MgHg2Se3 (Imm2)
functional: HSE06
net spin moment: 0.00 μ_B/atom

LiMgAlMo3O12 (R-3)
functional: HSE06
net spin moment: 0.00 μ_B/atom

Y5Sc4GaGe3 (Cm)
functional: r2SCAN
remark: the magnetic order is undecided
net spin moment: 0.33 μ_B/atom

Cu2HgGeTe3Se (Cm)
functional: r²SCAN+rVV10
net spin moment: 0.00 μ_B/atom

Cu3Au7 (P4/mmm)
functional: PBEsol
net spin moment: 0.00 μ_B/atom

Si3As4 (I-42m)
functional: r²SCAN+rVV10
net spin moment: 0.00 μ_B/atom

Bi2MgSnO6 (R3)
functional: HSEsol
net spin moment: 0.00 μ_B/atom

Ba3NiTa2O9 (P-3m1)
functional: r²SCAN+U
net spin moment: 0.00 μ_B/atom

cubic Laves phase LuAl2 (Fd-3m)
functional: r2SCAN
net spin moment: 0.00 μ_B/atom

SbAsTeSe2 (R3m)
functional: r²SCAN+rVV10
net spin moment: 0.00 μ_B/atom

wurtzite-stannite Cu2ZnGeS4 (Pmn21)
functional: r²SCANh
net spin moment: 0.00 μ_B/atom

Fe6CoGe (R-3m)
functional: r2SCAN
net spin moment: 2.15 μ_B/atom

niter (KNO3)
functional: r2SCAN
net spin moment: 0.00 μ_B/atom

Ag2CuAsTe4 (I-42m)
functional: r²SCAN+rVV10
net spin moment: 0.00 μ_B/atom

Mg2CdZn2Se5 (Imm2)
functional: HSEsol
net spin moment: 0.00 μ_B/atom

Gd3As2Te (C2/m)
functional: r2SCAN
net spin moment: 0.00 μ_B/atom

α-Sr2V2O7 (P-1)
functional: HSE06
net spin moment: 0.00 μ_B/atom

Li7Cu5Mn12O32 (P1)
functional: r²SCAN+U
net spin moment: 0.57 μ_B/atom

CdClF (R-3m)
functional: r²SCAN+rVV10
net spin moment: 0.00 μ_B/atom

Sc6Sn2O (Fm-3m)
functional: r2SCAN
net spin moment: 0.50 μ_B/atom

Ti3C2 MXene (P6_3/mmc)
functional: r2SCAN
net spin moment: 0.00 μ_B/atom

Sm2InH2 (I4/mmm)
functional: HSE06+D3
remark: 4f moments left out
net spin moment: 0.00 μ_B/atom

SrMg2N2 (P-3m1)
functional: optB86b-vdW
net spin moment: 0.00 μ_B/atom

CaHg2Te3 (Cc)
functional: r²SCAN+rVV10
net spin moment: 0.00 μ_B/atom